Calculated properties

CuCr2S4 in Pnma was studied in r2SCAN, where its shortest Cu–S bond length equals 2.18 Å and its shortest Cr–S bond length equals 2.34 Å. Within r2SCAN, tetragonal Pd-Pt-Al compound Pd3Pt4Al in I4/mmm is found to have a shortest Pd–Pt bond length of 2.71 Å, a shortest Pt–Al bond length of 2.71 Å and a shortest Pd–Pd bond length of 2.76 Å. Within r2SCAN, tetragonal zirconium nickel antimonide ZrNi15Sb4 in P4/mmm is found to have a shortest Ni–Ni bond length of 2.60 Å, a shortest Ni–Sb bond length of 2.61 Å and a shortest Zr–Ni bond length of 2.62 Å. Within r2SCAN, tetragonal La-Ta-Al compound LaTa2Al4 in I4/mmm is found to have a shortest Al–Al bond length of 2.71 Å, a shortest Ta–Ta bond length of 2.75 Å and a shortest La–Al bond length of 3.04 Å. cubic rubidium potassium scandium iodide Rb2KScI6 in Fm-3m was studied in r2SCAN+rVV10, where its shortest Sc–I bond length equals 2.86 Å, its shortest K–I bond length equals 3.25 Å and its shortest Rb–I bond length equals 4.32 Å. Mg2Zn3Ga in Fmmm was studied in r2SCAN, where its shortest Zn–Zn bond length equals 2.48 Å, its shortest Zn–Ga bond length equals 2.51 Å, its shortest Mg–Zn bond length equals 2.93 Å and its shortest Mg–Ga bond length equals 2.95 Å. hexagonal strontium vanadium germanide SrVGe3 in P63/mmc was studied in r2SCAN, where its shortest V–Ge bond length equals 2.56 Å and its shortest Sr–Ge bond length equals 3.14 Å. Within r2SCAN+rVV10, PrNpO2I2 in P4mm is found to have a shortest Np–O bond length of 2.36 Å, a shortest Pr–O bond length of 2.36 Å, a shortest Np–I bond length of 3.39 Å and a shortest Pr–I bond length of 3.43 Å. Within r2SCAN+U+rVV10, rhombohedral potassium sodium manganese bromide K3Na3MnBr8 in R-3m is found to have a shortest Mn–Br bond length of 2.74 Å, a shortest Na–Br bond length of 2.96 Å and a shortest K–Br bond length of 3.21 Å. monoclinic La-Rh-Ga compound La3Rh2Ga4 in C2/m was studied in r2SCAN, where its shortest Rh–Ga bond length equals 2.50 Å, its shortest La–Rh bond length equals 3.05 Å and its shortest La–Ga bond length equals 3.19 Å. tetragonal Hf-Pd-Al compound Hf2Pd9Al in P4/mmm was studied in r2SCAN, where its shortest Pd–Al bond length equals 2.75 Å, its shortest Pd–Pd bond length equals 2.75 Å and its shortest Hf–Pd bond length equals 2.77 Å. Within r2SCAN, tetragonal Ba-Mg-Zn compound Ba3Mg2Zn in P4/mmm is found to have a shortest Ba–Zn bond length of 3.57 Å and a shortest Ba–Mg bond length of 3.76 Å. Within r2SCAN, orthorhombic yttrium rhenium boride Y2ReB6 in Pbam is found to have a shortest B–B bond length of 1.73 Å, a shortest Re–B bond length of 2.36 Å and a shortest Y–B bond length of 2.60 Å. Within r2SCAN, tetragonal lanthanum nickel boride La4NiB14 in P4/mnc is found to have a shortest B–B bond length of 1.77 Å, a shortest Ni–B bond length of 2.29 Å and a shortest La–B bond length of 2.78 Å. Pt14CuGe in Cmmm was studied in r2SCAN, where its shortest Pt–Ge bond length equals 2.60 Å, its shortest Pt–Cu bond length equals 2.61 Å and its shortest Pt–Pt bond length equals 2.70 Å. Within r2SCAN, monoclinic Cs2Nb3O5F7 in C2/c is found to have a shortest Nb–O bond length of 1.79 Å, a shortest Nb–F bond length of 1.93 Å and a shortest Cs–F bond length of 2.97 Å.